First-principles data

compound & space group & case & method & remark & result \\
\hline
Si$_{4}$CGe$_{3}$ & Amm2, #38 & +1.6% axial strain in the [010] direction & PBEsol & doubtful & electronic DOS in a window of about ±0.2 eV centered on the Fermi energy 0.138 states/eV per atom \\
FeCo$_{9}$ & P-6m2, #187 & under an applied pressure of 3 GPa & PBE & - & electronic DOS in a window of about ±0.2 eV centered on the Fermi energy 0.943 states/eV per atom; degree of spin polarisation around E$_{F}$ -60.82 %; maximum atom-resolved spin moment 2.349 μ_B \\
zinc-blende NbN & F-43m & - & revPBE & - & electronic DOS in a window of about ±0.2 eV centered on the Fermi energy 0.693 states/eV per atom; Fermi velocity averaged over the Fermi surface 3.738 10⁵ m/s \\
Mn3Ni3SbP2 & P-6 & +2.4% biaxial strain in the (0001) plane & r2SCAN+rVV10 & - & electronic DOS in a window of about ±0.2 eV centered on the Fermi energy 0.611 states/eV per atom; degree of spin polarisation around E$_{F}$ -22.15 %; maximum atom-resolved spin moment 3.368 μ_B \\
Ti$_{3}$Nb$_{2}$Cu$_{5}$ & P3m1, #156 & under an applied pressure of 10 GPa & AM05 & doubtful: the average over energy may be far from the value at the Fermi level itself, and can even change the other way & electronic DOS in a window of about ±0.2 eV centered on the Fermi energy 0.916 states/eV per atom \\
Co$_{2}$NiCu$_{2}$ & Imm2, #44 & under biaxial strain of +1% in the (010) plane, other dimensions fixed & PBEsol & - & electronic DOS in a window of about ±0.2 eV centered on the Fermi energy 1.101 states/eV per atom; degree of spin polarisation around E$_{F}$ -69.25 %; maximum atom-resolved spin moment 1.645 μ_B; average of the two in-plane principal stresses (tension taken as positive) 4.210 GPa \\
Au$_{2}$Cu$_{2}$InSb & I4mm, #107 & - & PBE & - & electronic DOS in a window of about ±0.2 eV centered on the Fermi energy 0.311 states/eV per atom \\
AuAgGa$_{2}$ & Fm-3m, #225 & under an applied pressure of 6 GPa & PBE & - & electronic DOS in a window of about ±0.2 eV centered on the Fermi energy 0.375 states/eV per atom; Fermi velocity averaged over the Fermi surface 11.26 10⁵ m/s \\